{"compound": "cubic boron nitride", "system": "C_{B}–O_{N} pair, defect charge 0, point group C3v", "method": "PBEsol at r2SCAN's lattice", "average distance between the defect C and its 3 neighbouring N atoms in a supercell of 96 lattice sites sampled at a single k-point [Å]": 1.461, "average distance between the defect O and its 3 neighbouring B atoms in a supercell of 96 lattice sites sampled at a single k-point [Å]": 1.525}